## MgZn4Se4Te (Imm2), -2.4% biaxial strain in the (001) plane
DFT (PBEsol) results
mean electron mass: 0.11 electron masses

## SnSi7C8 (R3m), +2% biaxial strain in the (0001) plane
GFN1-xTB (tight binding) results
mean electron mass: 0.74 electron masses

## C16H6F4N2O2 (No. 14), pressure: 4 GPa
DFT-LDA results
mean electron mass: 3.69 electron masses

## Li8SF6 (No. 148)
DFT (PBEsol) results
mean electron mass: 0.67 electron masses

## C16H4Br4N4 (No. 2), ε_biax = +3.6% in the (100) plane, all other strains zero
r2SCAN+D4 results
remark: doubtful
mean electron mass: 2.75 electron masses

## C8H20Cu2I2N4S4 (No. 2), pressure: 2 GPa
r2SCAN+D3(BJ) results
remark: doubtful
mean electron mass: 3.93 electron masses

## carbon (No. 12)
vdW-DF2 results
mean electron mass: 0.47 electron masses
measured: C (diamond, Fd-3m): electron mass = 0.386 m_e (single crystal, conductivity, time-resolved cyclotron resonance)

## C6H3Cl3 (C2/c), at 4 GPa
DFT-LDA results
mean electron mass: 2.29 electron masses

## MgCdZn2S4 (No. 160), ε_biax = -1.5% in the (0001) plane
DFT (PBEsol) results
mean electron mass: 0.18 electron masses

## RaAs2O6 (No. 162), uniaxial strain ∥ [1-100]: +2.4%, transverse dimensions constant
DFT (r2SCAN) results
mean electron mass: 0.41 electron masses

## Pb3ZrTiSnO9 (No. 8), ε_biax = -1.5% in the (010) plane
DFT (r2SCAN) results
mean electron mass: 0.47 electron masses

## Ba2ZnF6 (No. 139)
DFT (PBEsol) results
mean electron mass: 0.56 electron masses

## CaZrTi2O7 (No. 5)
DFT (PBEsol) results
mean electron mass: 2.58 electron masses

## cadmium metaborate (No. 87), uniaxial strain ∥ [001]: -3.6%, transverse dimensions constant
GLLB-SC results
mean electron mass: 0.68 electron masses

## HfSiC2 (No. 186)
DFT (PBEsol) results
mean electron mass: 0.31 electron masses

## ruthenium tetracarbonyl (No. 72)
DFT-LDA results
remark: doubtful
mean electron mass: 2.27 electron masses

## CsMg3ZnPAs2 (No. 25), ε_biax = -0.5% in the (010) plane
DFT-LDA results
mean electron mass: 0.21 electron masses

## Sb2TeO6 (No. 41)
SCAN results
mean electron mass: 0.50 electron masses

## thortveitite-type indium disilicate, ε_biax = -3% in the (010) plane
hybrid DFT (HSE06) results
mean electron mass: 0.38 electron masses

## C6N4 (P21/c), +1.6% biaxial strain in the (010) plane, other dimensions held
MVS results
mean electron mass: 1.54 electron masses

## BaCaCdP2 (No. 36)
SG4 results
mean electron mass: 0.35 electron masses

## CrPtF6 (No. 2), same cell size and shape as CuPtF6
DFT (PBEsol) results
remark: doubtful: the gap is so narrow that the bands may be inverted
mean electron mass: 1.46 electron masses

## C2I4O2Pt2 (No. 15), ε_biax = +0.8% in the (010) plane
rVV10 results
remark: doubtful
mean electron mass: 1.40 electron masses

## ordered Mg0.8Zn0.2S (No. 160), uniaxial strain ∥ [11-20]: +1.5%, transverse dimensions constant
DFT (PBEsol) results
mean electron mass: 0.23 electron masses

## SrMgCr2O8 (No. 119)
DFT (PBEsol) results
mean electron mass: 1.43 electron masses

## ordered SrSe0.25Te0.75 (No. 65), +1.2% axial strain in the [100] direction
PBEsol+D3 results
remark: doubtful
mean electron mass: 0.36 electron masses

## C14H8S2 (No. 14)
DFT-LDA results
remark: doubtful
mean electron mass: 2.41 electron masses

## In6WO12 (No. 148), shear strain of +5.4% between the [1-100] and [0001] directions
mBJ results
remark: doubtful: the k-points may have missed a band edge, or a crossing of bands
mean electron mass: 0.39 electron masses

## MgZn3SeTe3 (No. 160), same cell size and shape as MgCd3SeTe3
SG4 results
mean electron mass: 0.07 electron masses

## ZnAl4Sb4S (No. 160), same cell size and shape as ZnAl4As4S
hybrid DFT (HSE06) results
mean electron mass: 0.24 electron masses

## Hg2Mg3S4Se (No. 160)
EV93 results
mean electron mass: 0.21 electron masses

## KAlO2 (Pbca), +1.6% biaxial strain in the (001) plane
DFT-LDA results
mean electron mass: 0.43 electron masses